Task: estimate the harmonic transition-state theory on r2SCAN+rVV10//rev-vdW-DF2 result for the reaction Ru(cyclo[CCHCHCHCH])(Cp)* → Ru(Cp)* + cyclo[CCHCHCHCH]* on Ru(10-11) (remark: the same calculation in rev-vdW-DF2 missed its lab check on barriers; an adsorbate's ring lies on the surface, and has nearly left its metal).
Answer: log₁₀ of the forward rate constant k_f (s⁻¹) at 200 °C 6.6, log₁₀ of the forward rate constant k_f (s⁻¹) at 300 °C 7.7 and log₁₀ of the forward rate constant k_f (s⁻¹) at 400 °C 8.4

Q: What does harmonic transition-state theory on optB88-vdW//rev-vdW-DF2 give for SiH(CH3)2(ads) → SiHCH3(ads) + CH3(ads) on Pt(111) (remark: the same calculation in rev-vdW-DF2 missed its lab check on barriers; an earlier saddle may be higher; a reactant or product has no intact minimum; further bonds break past the saddle)?
A: The log₁₀ of the forward rate constant k_f (s⁻¹) at 200 °C is 9.8, the log₁₀ of the forward rate constant k_f (s⁻¹) at 300 °C is 10.1 and the log₁₀ of the forward rate constant k_f (s⁻¹) at 400 °C is 10.4.

Q: What does harmonic transition-state theory on r2SCAN+rVV10//rev-vdW-DF2 give for the reaction SiCl4* → SiCl3* + Cl* on Si-terminated tetragonal MoSi2(112) precovered with 3.6 (Cp) per nm² (surface cell area 1.65 nm²) (remark: the same calculation in rev-vdW-DF2 missed its lab check on clean surfaces' barriers; the barrier may be too high, as the path starts above the reactants' lowest state; the layer rearranges into a higher form than its reference, and a lower one may exist; the search may have missed a lower arrangement of the layer; the saddle is mainly another motion than the bond's breaking; may be too fast, as any rise to the separated fragments isn't counted)?
A: The log₁₀ of the forward rate constant k_f (s⁻¹) at 200 °C is -17.5, the log₁₀ of the forward rate constant k_f (s⁻¹) at 300 °C is -12.4, the log₁₀ of the forward rate constant k_f (s⁻¹) at 400 °C is -8.8 and the log10(reaction probability per collision from the gas) at 300 °C, site blocking by the layer ignored is -25.0.

Q: What does harmonic transition-state theory on rev-vdW-DF2 give for the reaction Mo((CH3)3CN)2Cl2* → Mo((CH3)3CN)2Cl* + Cl* on Mo(110) precovered with 11.4 O per nm² (1.75 nm² cell) (remark: this method missed its lab check on clean surfaces' barriers; the layer rearranges into a higher form than its reference, and a lower one may exist; it may split as it lands; the layer has a lower arrangement that the search missed; the barrier may be too high, as the path starts above the reactants' lowest state; may be too fast, as any rise to the separated fragments isn't counted)?
A: The log₁₀ of the forward rate constant k_f (s⁻¹) at 200 °C is 5.2, the log₁₀ of the forward rate constant k_f (s⁻¹) at 300 °C is 6.8 and the log₁₀ of the forward rate constant k_f (s⁻¹) at 400 °C is 7.9.

Task: estimate the harmonic transition-state theory on optB88-vdW//rev-vdW-DF2 result for the C–H activation step C5H6(a) → C5H5(a) + H(a) on copper (111) (remark: the same calculation in rev-vdW-DF2 missed its lab check on barriers).
Answer: log₁₀ of the forward rate constant k_f (s⁻¹) at 200 °C 7.1, log₁₀ of the forward rate constant k_f (s⁻¹) at 300 °C 8.1, log₁₀ of the forward rate constant k_f (s⁻¹) at 400 °C 8.9, log10 of the reverse reaction rate per site in s⁻¹ at unit coverages and 300 °C 4.1 and log10 of the reaction probability per gas-surface collision at 300 °C -3.7

Q: What does harmonic transition-state theory on optB88-vdW//rev-vdW-DF2 give for the elementary step HCO* + * → CO* + H* on NiAl(100) with Al termination (remark: the same calculation in rev-vdW-DF2 missed its lab check on barriers)?
A: The log₁₀ of the forward rate constant k_f (s⁻¹) at 200 °C is -5.8, the log₁₀ of the forward rate constant k_f (s⁻¹) at 300 °C is -2.4, the log₁₀ of the forward rate constant k_f (s⁻¹) at 400 °C is 0.0 and the log10 of the reverse reaction rate per site in s⁻¹ at unit coverages and 300 °C is 1.3.

Q: What does harmonic transition-state theory on optB88-vdW//rev-vdW-DF2 give for the surface reaction SiH2OC(CH3)(CHC(CH3)(O))_ads → acac_ads + SiH2_ads on Rh(100) (acac: acetylacetonate) (remark: the same calculation in rev-vdW-DF2 missed its lab check on barriers; the saddle is mainly another motion than the bond's breaking; a reactant or product has no intact minimum; further bonds break past the saddle)?
A: The log₁₀ of the forward rate constant k_f (s⁻¹) at 200 °C is 11.8, the log₁₀ of the forward rate constant k_f (s⁻¹) at 300 °C is 12.0 and the log₁₀ of the forward rate constant k_f (s⁻¹) at 400 °C is 12.1.

Task: estimate the harmonic transition-state theory on RPBE//rev-vdW-DF2 result for H loss from adsorbed Si2H6 to give SiH3SiH2* and H* on the Co/Si termination of CoSi(100) after preadsorption of 4.3 PF3/nm² (surface cell area 1.17 nm²).
Answer: log₁₀ of the forward rate constant k_f (s⁻¹) at 200 °C 9.9, log₁₀ of the forward rate constant k_f (s⁻¹) at 300 °C 10.4, log₁₀ of the forward rate constant k_f (s⁻¹) at 400 °C 10.7, log10 of the reverse reaction rate per site in s⁻¹ at unit coverages and 300 °C 13.1 and log10(reaction probability per collision from the gas) at 300 °C, site blocking by the layer ignored -7.1

Task: estimate the harmonic transition-state theory on RPBE//rev-vdW-DF2 result for the reaction SiH(CH3)3* → SiH(CH3)2* + CH3* on Ir(111) precovered with 11.6 F per nm² (1.03 nm² cell) (remark: an adsorbed state may be short-lived; only an estimate, as no saddle converged; may be too fast, as any rise to the separated fragments isn't counted).
Answer: log₁₀ of the forward rate constant k_f (s⁻¹) at 200 °C -2.9, log₁₀ of the forward rate constant k_f (s⁻¹) at 300 °C -0.5 and log₁₀ of the forward rate constant k_f (s⁻¹) at 400 °C 1.2

Task: estimate the harmonic transition-state theory on r2SCAN+rVV10//rev-vdW-DF2 result for the surface step Al(CH3)Cl* → AlCl* + CH3* on Al-terminated ZrAl3(110) with the D0₂₃ structure (remark: the same calculation in rev-vdW-DF2 missed its lab check on barriers).
Answer: log₁₀ of the forward rate constant k_f (s⁻¹) at 200 °C 8.1, log₁₀ of the forward rate constant k_f (s⁻¹) at 300 °C 8.8, log₁₀ of the forward rate constant k_f (s⁻¹) at 400 °C 9.3 and log10 of the reverse reaction rate per site in s⁻¹ at unit coverages and 300 °C 11.9

Task: estimate the harmonic transition-state theory on RPBE//rev-vdW-DF2 result for the reaction IrCl(CO)3* → IrCl(CO)2* + CO* on Si-terminated IrSi(011) (axes b < a < c) precovered with 19.1 Ir per nm² (surface cell area 1.57 nm²) (remark: an adsorbed state may be short-lived; it may split as it lands; may be too fast, as any rise to the separated fragments isn't counted).
Answer: log₁₀ of the forward rate constant k_f (s⁻¹) at 200 °C 12.3, log₁₀ of the forward rate constant k_f (s⁻¹) at 300 °C 12.3 and log₁₀ of the forward rate constant k_f (s⁻¹) at 400 °C 12.4

Task: estimate the harmonic transition-state theory on r2SCAN+rVV10//rev-vdW-DF2 result for the reaction CoCp(CO)2* → CoCp(CO)* + CO* on Si-terminated CoSi2(111) precovered with 2.0 (Cp) per nm² (surface cell area 1.49 nm²) (remark: the same calculation in rev-vdW-DF2 missed its lab check on clean surfaces' barriers; the layer rearranges into a higher form than its reference, and a lower one may exist; the search may have missed a lower arrangement of the layer; may be too fast, as any rise to the separated fragments isn't counted).
Answer: log₁₀ of the forward rate constant k_f (s⁻¹) at 200 °C 5.1, log₁₀ of the forward rate constant k_f (s⁻¹) at 300 °C 6.5, log₁₀ of the forward rate constant k_f (s⁻¹) at 400 °C 7.5 and log10(reaction probability per collision from the gas) at 300 °C, site blocking by the layer ignored -0.9

Task: estimate the harmonic transition-state theory on optB88-vdW//rev-vdW-DF2 result for the reaction Si2H6* → 2 SiH3* on Ru/Si-terminated CsCl-type RuSi(110) precovered with 6.2 CO per nm² (surface cell area 0.97 nm²) (remark: the same calculation in rev-vdW-DF2 missed its lab check on clean surfaces' barriers; an adsorbate has partly split; an adsorbed state may be short-lived; it may split as it lands).
Answer: log₁₀ of the forward rate constant k_f (s⁻¹) at 200 °C 6.5, log₁₀ of the forward rate constant k_f (s⁻¹) at 300 °C 7.6 and log₁₀ of the forward rate constant k_f (s⁻¹) at 400 °C 8.4

Task: estimate the harmonic transition-state theory on r2SCAN+rVV10//rev-vdW-DF2 result for the reaction Al(N(CH3)2)F2* → AlF2* + N(CH3)2* on Al/Ru-terminated RuAl(110) (remark: the same calculation in rev-vdW-DF2 missed its lab check on barriers; the slab's lower magnetic state isn't used).
Answer: log₁₀ of the forward rate constant k_f (s⁻¹) at 200 °C 7.9, log₁₀ of the forward rate constant k_f (s⁻¹) at 300 °C 8.6, log₁₀ of the forward rate constant k_f (s⁻¹) at 400 °C 9.2, log10 of the reverse reaction rate per site in s⁻¹ at unit coverages and 300 °C 12.4 and log10 of the reaction probability per gas-surface collision at 300 °C 0.0

Q: What does harmonic transition-state theory on optB88-vdW//rev-vdW-DF2 give for the reaction Si3H8* → SiH3SiHSiH3* + H* on Si-terminated C54-TiSi2(111) precovered with 3.9 (Cp) per nm² (surface cell area 1.82 nm²) (remark: the same calculation in rev-vdW-DF2 missed its lab check on clean surfaces' barriers; it may split as it lands; the layer has a lower arrangement that the search missed; the surface itself rearranges; the layer rearranges into a higher form than its reference, and a lower one may exist; the barrier may be too low, as DFT didn't follow the whole path)?
A: The log₁₀ of the forward rate constant k_f (s⁻¹) at 200 °C is -10.5, the log₁₀ of the forward rate constant k_f (s⁻¹) at 300 °C is -6.7 and the log₁₀ of the forward rate constant k_f (s⁻¹) at 400 °C is -4.0.

Task: estimate the harmonic transition-state theory on r2SCAN+rVV10//rev-vdW-DF2 result for the reaction SiHI2* → SiI2* + H* on Si-terminated Mo3Si(110) precovered with 4.4 Cl per nm² (1.35 nm² cell) (remark: the same calculation in rev-vdW-DF2 missed its lab check on clean surfaces' barriers; the layer rearranges into a higher form than its reference, and a lower one may exist).
Answer: log₁₀ of the forward rate constant k_f (s⁻¹) at 200 °C 10.8, log₁₀ of the forward rate constant k_f (s⁻¹) at 300 °C 11.3 and log₁₀ of the forward rate constant k_f (s⁻¹) at 400 °C 11.6

Q: What does harmonic transition-state theory on r2SCAN+rVV10//rev-vdW-DF2 give for the reaction H2* → 2 H* on Al-terminated θ-CuAl2(001) precovered with 21.9 H per nm² (1.46 nm² cell) (remark: the same calculation in rev-vdW-DF2 missed its lab check on clean surfaces' barriers; a stray imaginary mode, so a lower structure may lie near; the surface itself rearranges; the layer rearranges into a higher form than its reference, and a lower one may exist)?
A: The log₁₀ of the forward rate constant k_f (s⁻¹) at 200 °C is -2.1, the log₁₀ of the forward rate constant k_f (s⁻¹) at 300 °C is -0.2 and the log₁₀ of the forward rate constant k_f (s⁻¹) at 400 °C is 1.1.

Q: What does harmonic transition-state theory on optB88-vdW//rev-vdW-DF2 give for SiCl2I2* → SiClI2* + Cl* on the Ni/Si-terminated NiSi(010) surface (lattice parameters b < a < c) (remark: the same calculation in rev-vdW-DF2 missed its lab check on barriers; the path may rise further; only an estimate, as no saddle converged)?
A: The log₁₀ of the forward rate constant k_f (s⁻¹) at 200 °C is 10.6, the log₁₀ of the forward rate constant k_f (s⁻¹) at 300 °C is 10.8, the log₁₀ of the forward rate constant k_f (s⁻¹) at 400 °C is 11.0, the log10 of the reverse reaction rate per site in s⁻¹ at unit coverages and 300 °C is -0.8 and the log10 of the reaction probability per gas-surface collision at 300 °C is 0.0.

Q: What does harmonic transition-state theory on optB88-vdW//rev-vdW-DF2 give for the dissociation of adsorbed C2H2 into 2 adsorbed CH on Si-terminated HfSi(210) (b < c < a setting) (remark: the same calculation in rev-vdW-DF2 missed its lab check on barriers)?
A: The log₁₀ of the forward rate constant k_f (s⁻¹) at 200 °C is 1.1, the log₁₀ of the forward rate constant k_f (s⁻¹) at 300 °C is 3.3, the log₁₀ of the forward rate constant k_f (s⁻¹) at 400 °C is 4.8, the log10 of the reverse reaction rate per site in s⁻¹ at unit coverages and 300 °C is 1.5 and the log10 of the reaction probability per gas-surface collision at 300 °C is 0.0.

Q: What does harmonic transition-state theory on r2SCAN+rVV10//rev-vdW-DF2 give for splitting of Rh(CH2CHCH2)(CO)2* into Rh(CH2CCH2)(CO)2* and H* on Si-terminated RhSi(011) in the MnP structure type, indexed with b < a < c, precovered by 12.6 Si per square nanometre (surface cell area 1.58 nm²) (remark: the same calculation in rev-vdW-DF2 missed its lab check on clean surfaces' barriers; an adsorbed state may be short-lived; the barrier may be too high, as the path starts above the reactants' lowest state; the search may have missed a lower arrangement of the layer; may be too fast, as any rise to the separated fragments isn't counted)?
A: The log₁₀ of the forward rate constant k_f (s⁻¹) at 200 °C is -6.4, the log₁₀ of the forward rate constant k_f (s⁻¹) at 300 °C is -3.0 and the log₁₀ of the forward rate constant k_f (s⁻¹) at 400 °C is -0.5.

Task: estimate the harmonic transition-state theory on r2SCAN+rVV10//rev-vdW-DF2 result for the reaction PtCl2(CO)2* → PtCl2(CO)* + CO* on Si-terminated PtSi(011) (axes b < a < c) precovered with 15.8 Si per nm² (1.58 nm² cell) (remark: the same calculation in rev-vdW-DF2 missed its lab check on clean surfaces' barriers; the surface itself rearranges; an adsorbed state may be short-lived; the search may have missed a lower arrangement of the layer; only an estimate, as no saddle converged; may be too fast, as any rise to the separated fragments isn't counted).
Answer: log₁₀ of the forward rate constant k_f (s⁻¹) at 200 °C 10.4, log₁₀ of the forward rate constant k_f (s⁻¹) at 300 °C 11.2 and log₁₀ of the forward rate constant k_f (s⁻¹) at 400 °C 11.7

Q: What does harmonic transition-state theory on optB88-vdW//rev-vdW-DF2 give for the dissociation of adsorbed Al(CH3)Cl2 into adsorbed AlCl2 and CH3 on the Al-terminated Ni2Al3(10-11) surface (remark: the same calculation in rev-vdW-DF2 missed its lab check on barriers)?
A: The log₁₀ of the forward rate constant k_f (s⁻¹) at 200 °C is 5.3, the log₁₀ of the forward rate constant k_f (s⁻¹) at 300 °C is 6.5, the log₁₀ of the forward rate constant k_f (s⁻¹) at 400 °C is 7.3, the log10 of the reverse reaction rate per site in s⁻¹ at unit coverages and 300 °C is 8.9 and the log10 of the reaction probability per gas-surface collision at 300 °C is 0.0.

Q: What does harmonic transition-state theory on rev-vdW-DF2 give for Hf(NH)F3(ads) → Hf(NH)F2(ads) + F(ads) on HfN(100) with mixed Hf/N termination (remark: this method missed its lab check on barriers)?
A: The log₁₀ of the forward rate constant k_f (s⁻¹) at 200 °C is -0.9, the log₁₀ of the forward rate constant k_f (s⁻¹) at 300 °C is 1.6, the log₁₀ of the forward rate constant k_f (s⁻¹) at 400 °C is 3.4 and the log10 of the reverse reaction rate per site in s⁻¹ at unit coverages and 300 °C is 6.5.

Task: estimate the harmonic transition-state theory on r2SCAN+rVV10//rev-vdW-DF2 result for the reaction H2O* + O* → 2 OH* on Ni-terminated δ-Ni2Si(100) (axes b < a < c) precovered with 15.3 Si per nm² (1.05 nm² cell) (remark: the same calculation in rev-vdW-DF2 missed its lab check on clean surfaces' barriers; a lower minimum lies just before the saddle).
Answer: log₁₀(k_1/s⁻¹), forward step, per site with θ = 1 for each adsorbed reactant, T = 200 °C 13.0, log₁₀(k_1/s⁻¹), forward step, per site with θ = 1 for each adsorbed reactant, T = 300 °C 13.1 and log₁₀(k_1/s⁻¹), forward step, per site with θ = 1 for each adsorbed reactant, T = 400 °C 13.1